Q: What does DFT (PBEsol) give for GaAlO3 (Cm, monoclinic) (+1.5% biaxial strain in the (001) plane, other dimensions held)?
A: The mean distance to the nearest neighbour is 1.839 Å, the shortest distance from O to its first shell of neighbours is 1.784 Å and the longest distance from O to its first shell of neighbours is 2.072 Å.

Q: What does DFT-LDA give for Li2TaVO6 (R3, rhombohedral) (on the lattice of Li2TaNbO6)?
A: The mean distance to the nearest neighbour is 1.859 Å and the mean distance from the V site to its 6 nearest neighbours is 1.908 Å.

Q: What does r2SCAN meta-GGA give for YCl3 (P63/m) (-2.4% uniaxial strain along [0001], other dimensions held)?
A: The mean distance to the nearest neighbour is 2.736 Å, the shortest distance from Y to its first shell of neighbours is 2.736 Å and the longest distance from Y to its first shell of neighbours is 3.010 Å.

Q: What does DFT (PBEsol) give for ScInO3 (R3c, rhombohedral) (+1% biaxial strain in the (10-10) plane, other dimensions held)?
A: The mean distance to the nearest neighbour is 2.083 Å, the shortest distance from In to its first shell of neighbours is 2.138 Å and the longest distance from In to its first shell of neighbours is 2.286 Å.

Task: estimate the DFT (PBE) result for Rh3Cu (Pmmm, orthorhombic) (on the lattice of Pt3Cu).
Answer: mean distance to the nearest neighbour 2.736 Å and mean distance from the Rh site to its 12 nearest neighbours 2.757 Å

Task: estimate the DFT-LDA result for Ti4TaNb2Al9 (Pmmm) (+3% biaxial strain in the (010) plane, other dimensions held).
Answer: mean distance to the nearest neighbour 2.771 Å, shortest distance from Ti to its first shell of neighbours 2.778 Å and longest distance from Ti to its first shell of neighbours 2.890 Å

Task: estimate the DFT (PBE) result for Be12Pt (I4/mmm, tetragonal) (+2.25% uniaxial strain along [001], other dimensions held).
Answer: mean distance to the nearest neighbour 2.171 Å, shortest distance from Be to its first shell of neighbours 2.111 Å and longest distance from Be to its first shell of neighbours 2.646 Å

Task: estimate the DFT (PBE) result for FeCoB2 (Amm2, orthorhombic) (+1.5% shear strain between [001] and [100]).
Answer: mean distance to the nearest neighbour 1.963 Å, shortest distance from B to its first shell of neighbours 1.828 Å and longest distance from B to its first shell of neighbours 1.844 Å

Task: estimate the DFT (PBEsol) result for Sc2Ti2O7 (Fd-3m) (on the lattice of Yb2Ti2O7).
Answer: mean distance to the nearest neighbour 2.009 Å and mean distance from the Sc site to its 8 nearest neighbours 2.337 Å

Task: estimate the r2SCAN meta-GGA result for HfZr2TiSi4 (Pm, monoclinic) (-3% biaxial strain in the (001) plane, other dimensions held).
Answer: mean distance to the nearest neighbour 2.501 Å, shortest distance from Zr to its first shell of neighbours 2.621 Å and longest distance from Zr to its first shell of neighbours 2.907 Å

Task: estimate the DFT (PBE) result for Ni2GeSi (P2_1/m, monoclinic) (+2% uniaxial strain along [010], other dimensions held).
Answer: mean distance to the nearest neighbour 2.327 Å, shortest distance from Si to its first shell of neighbours 2.294 Å and longest distance from Si to its first shell of neighbours 2.433 Å

Task: estimate the DFT (PBEsol) result for a 2D form of GaTe (+1.2% biaxial strain in its plane).
Answer: mean distance to the nearest neighbour 2.552 Å, height between the outermost atoms 4.928 Å, shortest distance from Ga to its first shell of neighbours 2.428 Å and longest distance from Ga to its first shell of neighbours 2.677 Å

Task: estimate the r2SCAN meta-GGA result for LaAlPb (I4_1md, tetragonal) (on the lattice of LaAlGe).
Answer: mean distance to the nearest neighbour 2.744 Å and mean distance from the Pb site to its 3 nearest neighbours 2.492 Å

Task: estimate the DFT (PBEsol) result for Fe2OSe (R-3m, rhombohedral) (on the lattice of Cd2OSe).
Answer: mean distance to the nearest neighbour 2.471 Å and mean distance from the Fe site to its 6 nearest neighbours 2.563 Å

Q: What does DFT (PBEsol) give for Pb2HfNbO6 (P4/mmm, tetragonal) (+1.5% biaxial strain in the (001) plane, other dimensions held)?
A: The mean distance to the nearest neighbour is 2.213 Å, the shortest distance from Hf to its first shell of neighbours is 2.066 Å and the longest distance from Hf to its first shell of neighbours is 2.077 Å.

Task: estimate the DFT (PBEsol) result for SnGeTe2 (R-3m, rhombohedral) (+2% biaxial strain in the (11-20) plane, other dimensions held).
Answer: mean distance to the nearest neighbour 3.042 Å, shortest distance from Ge to its first shell of neighbours 3.003 Å and longest distance from Ge to its first shell of neighbours 3.034 Å

Task: estimate the r2SCAN meta-GGA result for Ti2IrPdSi4 (Pm, monoclinic) (+1.5% uniaxial strain along [010], other dimensions held).
Answer: mean distance to the nearest neighbour 2.478 Å, shortest distance from Ir to its first shell of neighbours 2.417 Å and longest distance from Ir to its first shell of neighbours 2.649 Å

Q: What does DFT (PBEsol) give for CdZn5As4 (P-42m, tetragonal) (on the lattice of CdZn5P4)?
A: The mean distance to the nearest neighbour is 2.438 Å and the mean distance from the As site to its 6 nearest neighbours is 2.477 Å.

Task: estimate the DFT (PBE) result for Al2Rh (P4/mmm, tetragonal) (+2.25% shear strain between [100] and [001]).
Answer: mean distance to the nearest neighbour 2.534 Å, shortest distance from Al to its first shell of neighbours 2.525 Å and longest distance from Al to its first shell of neighbours 3.016 Å

Task: estimate the DFT (PBE) result for Ti3SiO8 (C2/m, monoclinic) (+1.6% biaxial strain in the (001) plane, other dimensions held).
Answer: mean distance to the nearest neighbour 1.886 Å, shortest distance from Ti to its first shell of neighbours 1.941 Å and longest distance from Ti to its first shell of neighbours 2.030 Å

Task: estimate the rev-vdW-DF2 result for PtP2SnSe6 (C2, monoclinic) (+1% uniaxial strain along [001], other dimensions held).
Answer: mean distance to the nearest neighbour 2.306 Å, shortest distance from Sn to its first shell of neighbours 2.856 Å and longest distance from Sn to its first shell of neighbours 3.273 Å

Q: What does DFT (PBEsol) give for Al4As3Sb (Pmm2) (on the lattice of Ga4As3Sb)?
A: The mean distance to the nearest neighbour is 2.476 Å and the mean distance from the Al site to its 4 nearest neighbours is 2.503 Å.

Q: What does DFT (PBE) give for Ga4Al3P7 (R3m, rhombohedral) (+2% biaxial strain in the (0001) plane, other dimensions held)?
A: The mean distance to the nearest neighbour is 2.400 Å, the shortest distance from Ga to its first shell of neighbours is 2.399 Å and the longest distance from Ga to its first shell of neighbours is 2.424 Å.

Q: What does DFT (PBE) give for hexagonal GaP (+1.5% biaxial strain in the (0001) plane, other dimensions held)?
A: The mean distance to the nearest neighbour is 2.403 Å, the shortest distance from Ga to its first shell of neighbours is 2.403 Å and the longest distance from Ga to its first shell of neighbours is 2.408 Å.